Calculated properties

compound	space group	theory	formation energy [eV atom⁻¹]
Pd2ZnAl	Fm-3m	DFT (r2SCAN)	-0.7